{"compound": "tetragonal Sc1 Sr2", "space_group": "I4/mmm", "method": "MACE-MPA-0 (machine-learned potential)", "remark": "without LO-TO splitting", "top zone-centre optical mode [1/cm]": 128}
{"compound": "NaBiF4", "space_group": "P4/mmm", "method": "SevenNet-l3i5 (machine-learned potential)", "C44 [GPa]": 13.97, "ν_VRH": 0.300, "speed of sound (longitudinal, polycrystalline) [km/s]": 3.997, "polycrystalline transverse sound velocity [km/s]": 2.136, "θ_D from elastic constants [K]": 290.4}
{"compound": "tetragonal Ba1 Fe1 Mn1 P2", "space_group": "I-4m2", "method": "r²SCAN+rVV10", "remark": "doubtful: the cells may be in different spin or electronic states, so their differences needn't come from the stated change", "atomic volume [Å3/atom]": 19.1}
{"compound": "monoclinic Cd2 Ge1 O4", "space_group": "C2/m", "method": "HSE06", "remark": "without LO-TO splitting", "top zone-centre optical mode [1/cm]": 711}